r2SCAN-D4//ωB97X-D3(BJ) run on gas-phase dissociative electron attachment e⁻ + Ru(EtCp)Et(CO) → RuEt(CO)⁻ + EtCp (remark: not checked against measurements; a ground state's spin is unsure) finished: thermodynamic threshold (T = 0 K) = 3.02 eV
ωB97M-V//ωB97X-D3(BJ) run on gas-phase dissociative ionization e⁻ + Ti(NH2)2(NMe2) → Ti(NH2)(NMe2)⁺ + NH2 + 2 e⁻ (remark: not checked against measurements) finished: thermodynamic threshold (T = 0 K) = 10.09 eV
CCSD(T)//ωB97X-D3(BJ) run on dissociative electron capture by gaseous SnHCl₂ to give SnCl₂⁻ and atomic hydrogen (remark: not checked against measurements) finished: thermodynamic threshold (T = 0 K) = -0.58 eV
r2SCAN-D4//ωB97X-D3(BJ) run on the gas-phase dissociative electron attachment e⁻ + iPr-fmd → (CH3)2CHNCH + NiPr⁻, parent molecule: the neutral radical of the N,N'-diisopropylformamidinato ligand (remark: not checked against measurements) finished: thermodynamic threshold (T = 0 K) = 3.24 eV